Simulation summary

Bi2La2Ca in #127 | DFT (r2SCAN) | T_vis (daylight, 10 nm thick film) 35 % | LSPR quality factor −ε′/ε″ (λ = 633 nm) 0.00 | reflectivity at 633 nm 38 % | variation of reflectance R with polarisation at 633 nm 3 points | a* − b* 0.4
GdFeO3-type VYO3, gap: own, wavelength: 1280, thickness: 30 | r2SCAN with independent particles and r2SCAN's gap, at long wavelengths | independent-particle refractive index in the long-wavelength limit 2.94 | long-wavelength birefringence in the independent-particle approximation 0.567
InSc3S6 in #146 | DFT (r2SCAN) | density 3.42 g/cm^3 | energy above the convex hull of competing phases 44 meV/atom | cohesive energy of the solid 5.00 eV per atom
As6O6S2 in P-1 | DFT (r2SCAN) | formation energy per atom -0.80 eV per atom
TiS2 (titanium(IV) sulfide) in #62 | DD-RSH-CAM | calculated bandgap 0.56 eV; vs lab value: TiS2 (C6, P-3m1): optical gap 0.7 eV (298 K, Ti1+xS2, x near 0)
(101) PtSmGe surface in #62 | DFT (r2SCAN) | work function φ 2.99 eV
AlTaO4 (aluminium tantalate) in #12 | hybrid DFT (HSE06) | calculated bandgap 5.78 eV
SrMnO2Br in Cmcm | Boltzmann equation in r2SCAN+U | coherence fraction κ_C/κ_L at 300 K (r2SCAN+U, BTE) 4.34 % | mean phonon Γ/ω at 300 K (r2SCAN+U BTE) 1.98 %